Calculated properties

The (010) surface of Cd2HgS2Se (Cm) (4.1 Å film) was studied in HSE06@PBE, where its calculated smallest direct gap equals 2.588 eV.
Within revPBE+D3, 6H-ZnS is found to have a calculated smallest direct gap of 2.587 eV. Measurements on it find a band gap of 3.84 eV (6H).
Within MACE-MPA-0 (machine-learned potential), tetragonal SiS2(110) (7.6 Å film) is found to have a surface energy of 0.5 J/m².
Within HSE06@PBE, the (001) surface of monoclinic ZrO2 (P21/c) (10.4 Å film) is found to have an ionization potential of 8.3 eV.
Within r2SCAN, orthorhombic FeB(001) (Cmcm) (4.4 Å film) is found to have a work function of 5.0 eV. Experiment gives FeB (Pnma) a work function of 3.6 eV.
The (100) surface of CoNiCu (Imm2) (6.2 Å film) was studied in PBEsol, where its calculated band gap equals 0.0 eV.
rhombohedral MgZnO2(11-20) (R-3m) (9.0 Å film) was studied in PBE, where its electron affinity equals 3.6 eV.
Within optB88-vdW, a neutral Se vacancy (site 3 of 4) in NbWMo2Se8 (P-6m2) (36-atom cell, from the pure elements) (remark: doubtful: it includes the strain energy of another functional's geometry) is found to have a defect formation energy of 2.9 eV.